Calculated properties

CoIn24Si11S36 [P1]
functional: r²SCAN+rVV10
remark: the magnetic order is undecided
magnetic moment per atom: 0.04 μB/atom

HfTa$_{4}$Mo$_{5}$ [No. 166]
functional: r²SCAN
magnetic moment per atom: 0.00 μB/atom

ordered Hf$_{0.5}$Zr$_{1.5}$N [No. 164]
functional: r²SCAN+rVV10
remark: the magnetic order is undecided
magnetic moment per atom: 0.13 μB/atom

Pd4GaSi [Pnma]
functional: r²SCAN
magnetic moment per atom: 0.00 μB/atom